Simulation summary

Compound; Space group; Case; Theory; Remark; Result
Al4InGaSe6; Cm; -; r2SCAN+D3(BJ); -; volume per atom 25.5 Å³/atom
Pb2SeTe; P4/nmm; -; vdW-DF-cx; -; formation energy from the elements -0.45 eV atom⁻¹
LaCu2F6(010) surface; C2/m; t_film = 8.1 Å; DFT-r2SCAN; -; magnetic moment per atom 0.11 μ_B/atom
Zr2Ta3C5; C2/m; substitutional N on the C site (N_{C}) (site 3 of 3), site fraction 1/15; DFT-r2SCAN; -; electronic density of states near the Fermi level (within about 0.4 eV) 0.236 states/eV per atom
MoAs; P-6m2; (11-20) surface, 8.3 Å film; DFT-PBEsol; -; WF 4.58 eV
BaNiSi; P4/nmm; (101) surface, 11.1 Å film; optB88-vdW; -; electronic density of states near the Fermi level (within about 0.2 eV) 0.710 states/eV per atom
La6As3Bi2Sb; C2/m; -; DFT-PBEsol; -; formation energy from the elements -1.27 eV atom⁻¹
K2ScRuO6; Fm-3m; substitutional Sr on the K site (Sr_{K}), site fraction 1/8; DFT (LDA); -; electronic density of states near the Fermi level (within about 0.4 eV) 0.408 states/eV per atom
WTi2SiC4; Pm; Ge substituting for C (next to 1 Si, 2 Ti and 1 W), 1 in 16; r2SCAN+D3(BJ)-ATM; -; electronic density of states near the Fermi level (within about 0.4 eV) 0.331 states/eV per atom
Hf4SnC2Bi; P-6m2; neutral interstitial O atom (O_{i}), pure-element reservoirs, 32-atom supercell; r2SCAN+rVV10; doubtful: it includes the strain energy of another functional's geometry; formation enthalpy -2.80 eV
TaMoFe4(10-10) surface; P-3m1; t_film = 12.1 Å; DFT-PBEsol; doubtful; "mean nearest-neighbor separation 2.412 Å; vertical distance between the film's topmost and bottommost nuclei 10.97 Å; minimum interatomic distance 2.228 Å"
MgNi3; P63/mmc; (10-10) surface, 8.9 Å film; DFT-PBEsol; -; "electronic density of states near the Fermi level (within about 0.2 eV) 1.070 states/eV per atom; spin polarisation near the Fermi level -49.69 %; max. atomic spin moment ms 0.478 Bohr magnetons"